First-principles data

- antiperovskite Ca3NBi (space group Pm-3m): HSE06@PBE calculated minimum direct band gap 1.250 eV
- AlSb: GW (G0W0 from PBE) calculated minimum direct band gap 2.225 eV; vs experiment: smallest direct gap 2.2 eV (zincblende, 300 K)
- MgCdZnS3 (space group P3m1, #156): PBE0@PBE calculated minimum direct band gap 3.535 eV
- wurtzite ZnO (space group P63mc), -2.25% biaxial strain in the (0001) plane, other dimensions held: HSE06@PBE calculated minimum direct band gap 2.664 eV; vs experiment: unstrained ZnO (wurtzite, P63mc): band gap 3.37 eV (bulk)